Within HSE06 ΔSCF on r2SCAN geometries, an O atom (neighbours Ga at 1.82 Å (which has 4 O), Ga at 1.84 Å (4 O), In at 2.23 Å (6 O); 2.35 Å from the defect) at interstitial H (charge -1; as H on metal; nearest metals Ga at 1.6 Å, Zn at 2.0 Å, Ga at 2.7 Å, Ga at 2.8 Å and Zn at 3.0 Å) in amorphous phase of InGaZnO₄ (3 K/ps quench) (remark: not checked against measurements; a learned potential made the glass; usually not the lowest form at this charge; without the cell's charged background, about 0.2 eV higher per unit of positive charge) is found to have an O 1s XPS binding energy shift vs. the mean over O atoms in the defect-free film of 0.00 eV.